{"compound": "CH3-capped (101) facet of SiO2 in the α-cristobalite phase with 4.9 Si–CH3 bonds per nm²", "system": "C atom (in C2H6N; bonded to 3 H and N; 4.6 Å above the adsorbate-free surface's top heavy atom; one of 2 alike) of reacted Sn(NMe2)4 (split into C7H21N3Sn (with CH3 from the slab, with no bond to the surface) and C2H6N (on Si)), adsorption density 0.61 nm⁻²", "method": "PBEsol ΔSCF on r²SCAN+rVV10 geometries", "remark": "not checked against measurements; other products may be lower", "core-level C 1s binding-energy shift (relative to C bonded to 3 H and N in gaseous Sn(NMe2)4) [eV]": -0.05}